crystal, symmetry, theory, incompressibility [GPa], observed
ordered BeTe0.6Se0.4, #5, r2SCAN+rVV10, 68, -
cubic perovskite KUO3, -, DFT (r2SCAN), 145, -
AlB2-type TiB2, P6/mmm, DFT (PBEsol), 266, "bulk modulus = 251 GPa (298 K, adiabatic)"
Ac2MnO5, Pnma, r2SCAN+rVV10, 137, -
Ba7CuRu16O48, #8, DFT (r2SCAN), 86, -
ZnIn2GeN4, #7, DFT (r2SCAN), 159, -
Zn2Si2SbAs3, #5, DFT (r2SCAN), 71, -
W2Ni3Pt4, C2/m, DFT (r2SCAN), 286, -